{"compound": "Mn substituting for Co at the coincidence interface of Si-terminated CoSi2(111) with β-Si3N4(0001)", "system": "optimal segregation site, A = 0.49 nm² per solute, coincidence lattice of 4:1 surface meshes, azimuthal rotation 0°, Si3N4 strained by -1.2% and -1.2%", "method": "r2SCAN", "remark": "an idealized interface, with no sites tried inside the Si3N4", "r_min(Mn–Si) measured from the solute [Å]": 2.39, "Bader charge of solute Mn [e]": 0.18, "local magnetic moment of the Mn solute from Hirshfeld analysis [μ_B]": 2.47, "V_Vor(Mn solute) [Å³]": 14.4}